[PET-OMAD-S (machine-learned potential)] CdAg₂GeTe₄ [I-42m, #121], -4.5% strain along [100], no Poisson relaxation: elastic strain energy = 11.71 meV per atom, axial stress under uniaxial loading (tensile positive) = -2.706 GPa
[Tersoff (force field)] 8H-SiC, under +5.4% shear between [11-20] and [1-100]: elastic strain energy = 16.93 meV per atom, shear component of the stress tensor = 9.653 GPa
[SevenNet-l3i5 (machine-learned potential)] Mo₇Ti [Cmmm, #65], ε_biax = -3% in the (100) plane: elastic strain energy = 25.19 meV per atom, avg. in-plane stress (+ = tension) = -8.241 GPa
[PET-OMat-S (machine-learned potential)] SnAg₂SrS₃Se [P1, #1], uniaxial strain ε = -1.5% along [010]: elastic strain energy = 0.425 meV per atom, axial stress under uniaxial loading (tensile positive) = -0.366 GPa
[SevenNet-l3i5 (machine-learned potential)] Ge₆TeSe₃S₂ [P1, #1], ε_biax = -3% in the (001) plane: elastic strain energy = 7.922 meV per atom, avg. in-plane stress (+ = tension) = -1.712 GPa
[GGA-PBEsol] cubic In₂O₃, +1.5% equibiaxial strain in (111), other strain components zero: elastic strain energy = 6.043 meV per atom, avg. in-plane stress (+ = tension) = 5.033 GPa
[EAM (force field)] Mg5Zr3 [I4/mmm], -3% biaxial strain in the (001) plane: elastic strain energy = 17.59 meV per atom, avg. in-plane stress (+ = tension) = -4.696 GPa
[SevenNet-l3i5 (machine-learned potential)] Ni₁₅CoFe₄ [P4/mmm, #123], uniaxial strain ε = -3% along [110]: elastic strain energy = 8.114 meV per atom, axial stress under uniaxial loading (tensile positive) = -8.278 GPa
[MACE-MPA-0 (machine-learned potential)] BiAlMg₂O₆ [R3, #146], ε_biax = +1.6% in the (0001) plane: elastic strain energy = 5.739 meV per atom, avg. in-plane stress (+ = tension) = 5.088 GPa
[MACE-MPA-0 (machine-learned potential)] NiSc₅Mg₄ [P4/mmm, #123], +2% strain along [001], no Poisson relaxation: elastic strain energy = 1.467 meV per atom, axial stress under uniaxial loading (tensile positive) = 1.056 GPa
[GGA-PBEsol] Nb₂Ta₅ [I4/mmm, #139], ε_biax = -4.5% in the (001) plane: elastic strain energy = 66.53 meV per atom, avg. in-plane stress (+ = tension) = -13.51 GPa
[GFN1-xTB (tight binding)] MgPb₃Se₄ [R-3m, #166], uniaxial strain ε = -0.75% along [1-100]: elastic strain energy = 0.257 meV per atom, axial stress under uniaxial loading (tensile positive) = -0.460 GPa
[PET-OMat-S+D3(BJ) (machine-learned potential)] rhombohedral Bi2Se3 [R-3m], +3% uniaxial strain along [1-100], other dimensions held: elastic strain energy = 6.141 meV per atom, axial stress under uniaxial loading (tensile positive) = 2.224 GPa
[vdW-DF] t-ZrO₂, under +0.75% shear between [100] and [001]: elastic strain energy = 0.015 meV per atom, shear component of the stress tensor = 0.067 GPa
[SevenNet-0 (machine-learned potential)] Ga₄Ti₂Er [I4/mmm, #139], ε_biax = +1.5% in the (001) plane: elastic strain energy = 2.426 meV per atom, avg. in-plane stress (+ = tension) = 1.398 GPa
[MACE-MPA-0 (machine-learned potential)] antiperovskite AlTi₃N, uniaxial strain ε = +2.4% along [001]: elastic strain energy = 4.714 meV per atom, axial stress under uniaxial loading (tensile positive) = 4.431 GPa